Task: estimate the B3LYP-D4/C-PCM with 12 explicit outer waters result for aqueous [NbO(C5H7O2)(OH)2(H2O)] (octahedral, singlet, ligand bound by 2 carbonyl O; ligand, in any protonation state: acetylacetonate).
Answer: mean bond length from Nb to the ligand's carbonyl O 2.112 Å, mean Nb=O distance 1.740 Å, ⟨r(Nb–O<sub>OH</sub>)⟩ 1.958 Å, mean niobium–oxygen distance for inner-sphere water ligands 2.350 Å, number of H-bonds donated by the solute to the outer waters 3 and number of hydrogen bonds donated to the solute by outer-shell water molecules 4